Calculated properties

According to DFT (LDA), B(N) (site 7 of 7) in rhombohedral HfZr2Ti4N7 (space group R3m) (4.76% B-doped) has a mean density of states in a window of roughly ±0.4 eV centred on EF of 0.370 states/eV per atom.
At the vdW-DF level, hexagonal CoNiAl6 (space group P-6m2) shows a mean density of states in a window of roughly ±0.4 eV centred on EF of 0.344 states/eV per atom.
According to DFT-PBEsol, N(i)⁰ in monoclinic Ti6N5 (space group C2/m) (33-atom supercell) has a mean density of states in a window of roughly ±0.4 eV centred on EF of 0.411 states/eV per atom.
According to DFT-PBEsol, Co(S)⁰ in rhombohedral Ti3CoS6 (space group R-3) (30-atom supercell) has a mean density of states in a window of roughly ±0.4 eV centred on EF of 0.553 states/eV per atom, a degree of spin polarisation around EF of -9.68 %, a net spin magnetic moment per cell of 2.605 μ_B and a maximum local spin moment of 1.710 μ_B.